Calculations on La6CoRu2Au (space group R3) with r²SCAN yield a width of the hyperbolic region of 0.00 eV and an absorptive part ε_2 of the interband dielectric function averaged from 800 to 2500 nm of 37. Calculations on orthorhombic MgSn2Sb2 (space group Cmc21, #36) with r2SCAN+rVV10 yield a width of the hyperbolic region of 0.00 eV and an absorptive part ε_2 of the interband dielectric function averaged from 800 to 2500 nm of 61. With r²SCAN, we obtain for trigonal Ni2RhZn6 (space group P-3m1, #164) a width of the hyperbolic region of 0.00 eV and an absorptive part ε_2 of the interband dielectric function averaged from 800 to 2500 nm of 35. With r2SCAN+rVV10, we obtain for rhombohedral Pt2Bi3 (space group R-3c, #167) a width of the hyperbolic region of 0.00 eV and an absorptive part ε_2 of the interband dielectric function averaged from 800 to 2500 nm of 59. Calculations on monoclinic YMg11Ag (space group C2/m, #12) with r²SCAN yield a width of the hyperbolic region of 0.00 eV and an absorptive part ε_2 of the interband dielectric function averaged from 800 to 2500 nm of 55. Calculations on tetragonal La5ZnTe4 (space group I4/m, #87) with r2SCAN+rVV10 yield a width of the hyperbolic region of 0.00 eV and an absorptive part ε_2 of the interband dielectric function averaged from 800 to 2500 nm of 26. Calculations on hexagonal Ti6CuSe2 (space group P-62m, #189) with r²SCAN yield a width of the hyperbolic region of 0.00 eV and an absorptive part ε_2 of the interband dielectric function averaged from 800 to 2500 nm of 44. Calculations on tetragonal Ca2Pd3InGa4 (space group P-4m2, #115) with r²SCAN yield a width of the hyperbolic region of 0.00 eV and an absorptive part ε_2 of the interband dielectric function averaged from 800 to 2500 nm of 37. Calculations on tetragonal In8Sb (space group I4/mmm, #139) with r²SCAN yield a width of the hyperbolic region of 0.00 eV and an absorptive part ε_2 of the interband dielectric function averaged from 800 to 2500 nm of 71. Calculations on orthorhombic Y2Cu2Sn (space group Cmmm, #65) with r²SCAN yield a width of the hyperbolic region of 0.00 eV and an absorptive part ε_2 of the interband dielectric function averaged from 800 to 2500 nm of 32. With r²SCAN, we obtain for orthorhombic CaAl (space group Cmcm, #63) a width of the hyperbolic region of 0.49 eV and an absorptive part ε_2 of the interband dielectric function averaged from 800 to 2500 nm of 21. Calculations on hexagonal ordered Ba0.5Sr0.5Au2 (space group P6/mmm, #191) with r²SCAN yield a width of the hyperbolic region of 0.00 eV and an absorptive part ε_2 of the interband dielectric function averaged from 800 to 2500 nm of 12. With r²SCAN, we obtain for V2Ni5Ir2 (space group P-1) a width of the hyperbolic region of 0.00 eV and an absorptive part ε_2 of the interband dielectric function averaged from 800 to 2500 nm of 70. Calculations on AgZnGa5 (space group C2/c) with r²SCAN yield a width of the hyperbolic region of 0.00 eV and an absorptive part ε_2 of the interband dielectric function averaged from 800 to 2500 nm of 109. With r²SCAN, we obtain for tetragonal Y2Pd4AlSn3 (space group P-4m2, #115) a width of the hyperbolic region of 0.00 eV and an absorptive part ε_2 of the interband dielectric function averaged from 800 to 2500 nm of 28. With r²SCAN, we obtain for Pd5Sb2Se2 (space group C2/m) a width of the hyperbolic region of 0.00 eV and an absorptive part ε_2 of the interband dielectric function averaged from 800 to 2500 nm of 52.